{"compound": "CsCaCuF6", "space_group": "Imma", "method": "DFT-r2SCAN", "largest sphere-integrated spin magnetisation [μB]": 1.16, "average spin splitting within 1 eV below the valence band maximum [eV]": 0.020, "splitting between spin-up and spin-down bands averaged over the bottom 1 eV of empty states [eV]": 0.012, "stabilization energy of the best altermagnetic state over the best competing magnetic state [meV per magnetic atom]": 3.3}